Computed values

We ran HSE on H_i near the a-HfO₂/a-In₃GaZn₂O₈ interface (6.3 Å into the amorphous In3GaZn2O8 from interface 1, bonded to 1 O at charge +1, bonded to 2 In at charge -1) (remark: one site in one model; one charge is only metastable; this method missed its lab check; includes rebonding) and found that its vertical level above valence band of amorphous In3GaZn2O8 (charge 0 to +1) is -0.06 eV, its relaxation energy after the vertical transition (charge 0 to +1) is 5.23 eV and its mass-weighted displacement ΔQ between the charge states (+1/0) is 10.3 amu^½ Å.
We ran HSE on an O vacancy near the interface of amorphous Al2O3 on amorphous In3GaZn2O8 (3.9 Å into the amorphous In3GaZn2O8 from interface 1, at a site bonded to 1 Ga + 2 In + 1 Zn) (remark: one site in one model; a metastable level; the glass itself may hold the carrier; not converged with the cell's size; a charge may be bound only by the small cell; this method missed its lab check; includes rebonding) and found that its vertical level above valence band of amorphous In3GaZn2O8 (charge +1 to 0) is 2.81 eV, its relaxation energy after the vertical transition (charge +1 to 0) is 0.67 eV, its vertical level above valence band of amorphous In3GaZn2O8 (charge 0 to +1) is 1.14 eV, its relaxation energy after the vertical transition (charge 0 to +1) is 1.00 eV and its mass-weighted displacement ΔQ between the charge states (+1/0) is 5.9 amu^½ Å.